A surface Ti atom (bonded to H and 9 Ti, and to N, C and Si of the adsorbate; 0.3 Å above the adsorbate-free surface's top heavy atom) beside reacted SiMe2(NMe2)2 (split into C4H10NSi (on Ti), 2 × H (on Ti) and C2H6N (on Ti)) on bare Ti(0001) (coverage 0.84 per nm²) was studied in r2SCAN+rVV10 (remark: other products may be lower), where its Ti-H bond distance equals 1.96 Å, its shortest Ti-Ti bond distance equals 2.75 Å, its max. Ti-Ti bond distance equals 3.07 Å, its Ti–N bond length to the adsorbate equals 2.21 Å, its Ti–C bond length to the adsorbate equals 2.37 Å and its Ti–Si bond length to the adsorbate equals 2.58 Å.